Computed values

crystal; system; method; remark; O 1s core-electron binding energy (CEBE) from the adsorbate-free substrate's vacuum level on a scale anchored to one measured line [eV]; EB(O 1s) − EB(substrate O 1s) [eV]
dried amorphous SiO2, with strained, exposed Si and 1.4 free OH per nm²; "surface O atom (bonded to 2 Si, and to Al of the adsorbate; 0.8 Å below the adsorbate-free surface's top heavy atom) beside reacted AlCl3 (split into AlCl2 (on O) and Cl (on Si)), coverage 0.69 per nm²"; HSE06 ΔSCF on r2SCAN+rVV10 geometries; "its lab check passed, but had no case like this; one small patch, and a learned potential made the glass; the surface is metastable, as it has a lower form; other products may be lower"; 539.21; 1.05